Simulation summary

We ran r2SCAN+rVV10 on Bi4CuIr3Rh4Se8SnTe3 in R3 and found that its net spin moment is 0.00 μ_B/atom.
When GeNbSb in P4/nmm is calculated with vdW-DF-cx, the net spin moment is 0.00 μ_B/atom.
We ran r2SCAN+U on CrLiO6Te2 in P3 (remark: the magnetic order is undecided) and found that its net spin moment is 0.10 μ_B/atom.
We ran r2SCAN+U on Ag2NiO5Te in C2/m (remark: the magnetic order is undecided) and found that its net spin moment is 0.00 μ_B/atom.
When N4TiZr2 in I-42d is calculated with r2SCANh, the net spin moment is 0.00 μ_B/atom.
When EuO6Ta2 in Pnma is calculated with DFT-r2SCAN, the net spin moment is 0.00 μ_B/atom.
We ran DFT-r2SCAN on IrPt2Se5Te in P2/m and found that its net spin moment is 0.00 μ_B/atom.
We ran DFT-r2SCAN on sulvanite-type Cu3Te4V and found that its net spin moment is 0.00 μ_B/atom.
When B4CScTi2 in R-3m is calculated with DFT-r2SCAN, the net spin moment is 0.00 μ_B/atom.
We ran DFT-r2SCAN on Cu4CdZnO8 in I-4m2 and found that its net spin moment is 0.00 μ_B/atom.
When Al4Ir2O9 in P-3c1 is calculated with DFT-HSE06, the net spin moment is 0.00 μ_B/atom.
We ran r2SCAN+U on Pb4Bi3Fe2Cr3O16 in C2 and found that its net spin moment is 0.00 μ_B/atom.
We ran DFT-r2SCAN on AlGa2InMg4N8Sr2 in P2/m and found that its net spin moment is 0.00 μ_B/atom.
We ran DFT-r2SCAN on BaS2O6F2 in P-3m1 and found that its net spin moment is 0.00 μ_B/atom.
When Cu3Au-type Ir3Zr is calculated with DFT-r2SCAN, the net spin moment is 0.00 μ_B/atom.
When IrOs2SbTe5 in Pnma is calculated with DFT-r2SCAN, the net spin moment is 0.00 μ_B/atom.
We ran r2SCAN+rVV10 on KSeTl in Pmn2_1 and found that its net spin moment is 0.00 μ_B/atom.
We ran DFT-PBEsol on Bi3PbRh4 in P-6m2 and found that its net spin moment is 0.00 μ_B/atom.
When CuPrRaS3 in Pnma is calculated with r2SCAN+rVV10 (remark: 4f moments left out), the net spin moment is 0.00 μ_B/atom.
We ran DFT-PBEsol on O2Re in Pbcn and found that its net spin moment is 0.00 μ_B/atom.
We ran r2SCAN+rVV10 on Ca3PbTe4 in Pm-3m and found that its net spin moment is 0.00 μ_B/atom.
When pseudo-scheelite CsO4Re is calculated with r2SCAN+rVV10, the net spin moment is 0.00 μ_B/atom.
When BrO2Ta in Im-3 is calculated with DFT-r2SCAN, the net spin moment is 0.00 μ_B/atom.
When C2Si2Zn in R-3m is calculated with DFT-HSE06, the net spin moment is 0.00 μ_B/atom.
We ran DFT-HSE06 on S3SeZn4 in P-43m and found that its net spin moment is 0.00 μ_B/atom.
We ran DFT-r2SCAN on Sc12C5S7 in C2/m and found that its net spin moment is 0.00 μ_B/atom.
When BiSmTe in P4/nmm is calculated with DFT-r2SCAN (remark: 4f moments left out), the net spin moment is 0.00 μ_B/atom.
We ran DFT-r2SCAN on Ag2MgSe4Sn in I-4 and found that its net spin moment is 0.00 μ_B/atom.
We ran r2SCAN+U on CrNbO4 in I4_1md and found that its net spin moment is 0.00 μ_B/atom.
When B2CoFe5 in Pmmm is calculated with DFT-r2SCAN, the net spin moment is 1.82 μ_B/atom.
When AsBa2BiF5Tl in P3m1 is calculated with rev-vdW-DF2, the net spin moment is 0.00 μ_B/atom.
When BiNb3O9 in Pc is calculated with DFT-HSE06, the net spin moment is 0.00 μ_B/atom.